Simulation summary

## SbAs (space group C2/m)
rev-vdW-DF2 results
near-Fermi-level density of states (DOS, window half-width ≈ 0.4 eV): 0.174 states/eV per atom

## AlN, sheet
DFT (PBE) results
ionisation energy: 5.32 eV

## TaNbVN3 (space group P3m1), Nb_{V}^0 defect, relative to the pure elements, supercell of 24 atoms
PET-OMat-S (machine-learned potential) results
energy of formation: 0.00 eV

## ZnCdIn4O8 (space group F-43m)
HSE06@PBE results
calculated band-gap energy: 2.44 eV

## FeCo3 (space group P4/mmm), Ru_{Co} defect (next to 12 Co), 1-in-24 replacement
DFT (PBEsol) results
near-Fermi-level density of states (DOS, window half-width ≈ 0.4 eV): 1.275 states/eV per atom
spin polarization ratio near the Fermi energy: -27.91 %
M_tot per cell: 54.59 μ_B
largest local spin magnetic moment μ_spin: 2.477 μ_B

## WMoTe4, Bi_{Te} defect (next to 2 Mo and 1 W) in a sheet, 1-in-24 replacement
DFT (r2SCAN) results
cell parameter a: 3.559 Å
unit cell dimension b: 6.166 Å
thickness d from the bottommost to the topmost atom: 3.817 Å
mean distance between the dopant and its 3 nearest neighbours: 2.865 Å
ΔA_atom/A_atom: -0.158 %

## W2Cr2CN (space group P4mm)
DFT (PBE) results
cell parameter a: 2.986 Å
unit cell dimension c: 7.324 Å

## Sb4SSeTe4 (space group Pm)
PBE+D3(BJ) results
remark: doubtful
average electron effective mass: 0.18 m_e

## Ga3AlAs4(11-20) slab (space group P3m1), t_film = 4.1 Å
DFT (PBE) results
surface energy: 0.44 J/m^2

## BiSbSeTe2 (space group R3m), freestanding sheet, 1-layer
PBE+D3(BJ) results
remark: doubtful
ionisation energy: 5.14 eV

## NaBiAsBr (space group R3m)
SevenNet-0+D3(BJ) (machine-learned potential) results
formation enthalpy: -0.77 eV atom⁻¹

## Ti2SiGeO8 (space group Immm)
PBEsol0 results
calculated width of the largest electronic gap close to E_F: 3.520 eV
calculated ε(lowest unoccupied) − ε(highest occupied): 3.520 eV

## AlInGaPSb2 (space group C2221)
PET-MAD-S 1.6 (machine-learned potential) results
longitudinal wave velocity of the polycrystalline aggregate: 4.400 km/s
S-wave velocity of the polycrystalline material: 2.474 km/s
θ_D from elastic constants: 270.7 K

## Cd3ZnTeSe3 (space group Amm2)
PET-OMAD-S+D3(BJ) (machine-learned potential) results
bulk modulus: 56 GPa

## eta-AuSn4(001) slab (space group Ccce), t_film = 13.0 Å
r2SCAN+rVV10 results
remark: doubtful
near-Fermi-level density of states (DOS, window half-width ≈ 0.2 eV): 0.407 states/eV per atom

## HfTi (space group Cm), v_{Hf}^0 defect (site 3 of 3), supercell of 36 atoms, under hafnium-rich conditions
DFT (PBEsol) results
energy of formation: 2.25 eV

## Al5GaN6 (space group P31m), (10-10) surface, 9.4 Å film
hybrid DFT (HSE06) results
ionisation energy: 6.62 eV

## ZrTiSi2O8 (space group P1)
PW91 results
remark: doubtful: it includes the strain energy of another functional's geometry
TiSiO4–ZrSiO4 mixing energy (C2 endmembers as reference): 2.159 meV/atom

## K4HfCS6(010) slab (space group Imm2), t_film = 5.7 Å
rSCAN results
remark: doubtful: it includes the strain energy of another functional's geometry
surface energy: 0.27 J/m^2

## YCo3Ni2 (space group Cmmm)
DFT (PBE) results
near-Fermi-level density of states (DOS, window half-width ≈ 0.4 eV): 1.319 states/eV per atom
spin polarization ratio near the Fermi energy: -61.85 %
largest local spin magnetic moment μ_spin: 1.456 μ_B

## TaMoAs2I2 (space group Cm)
DFT (LDA) results
remark: doubtful
near-Fermi-level density of states (DOS, window half-width ≈ 0.2 eV): 0.393 states/eV per atom

## HgMgZn4S4Se2 (space group Cm)
PW91 results
orientationally averaged effective hole mass (harmonic average): 0.442 m_e

## AgPd3 (space group Pm-3m)
DFT (r2SCAN) results
near-Fermi-level density of states (DOS, window half-width ≈ 0.4 eV): 0.907 states/eV per atom

## alpha-copper(I) tetrachloroaluminate, Sn_{Al} defect, 1-in-4 replacement
DFT (LDA) results
M_tot per cell: 0.960 μ_B
largest local spin magnetic moment μ_spin: 0.183 μ_B